Calculated properties

- a-InGaZnO4 at a low density of 5.53 g/cm³, Ga atom (bonded to 4 O at 1.81 to 1.86 Å) (the highest in coupling of 3 such), defect-free, quenched sample 1: HSE06 on r2SCAN geometries (remark: such values missed their lab check; a learned potential made the glass) ⁷¹Ga quadrupolar coupling constant C_Q 13.2 MHz